rev-vdW-DF2 predicts that the band of the twist of NH2 bonded to two Si (mixed with the Mo-N stretch of N bonded to Mo and Si; one mode per cell) at the reacting site before the step N-MoCl4* + NH3 → N-MoCl3(NH2)* + HCl (earlier: MoCl5 binds at N-H and loses Cl as HCl; one surface proton had also moved) on β-Si$_3$N$_4$(0001) with 6.0 NH$_2$/nm² and 6.0 NH/nm² (1.5 nm² cell) (remark: not checked against measurements) has an out-of-plane IR intensity per cell of 32 km/mol.

rev-vdW-DF2 gives the band of the rock of CH3 bonded to N (mixed with the antisymmetric deformation of CH3 bonded to N; the highest in wavenumber of 3 such; 2 modes per cell) at the reacting site before the step O-H* + O-Hf(C5H5)(NMe2)2* → (O)2Hf(C5H5)(NMe2)* + HNMe2 (earlier: HfCp(NMe2)3 binds at O-H and loses NMe2 as HNMe2) on amorphous SiO$_2$ surface with 4.1 OH groups per nm² (1.5 nm² cell) (remark: not checked against measurements; one small patch, and a learned potential made the glass) an out-of-plane IR intensity per cell of 4.0 km/mol.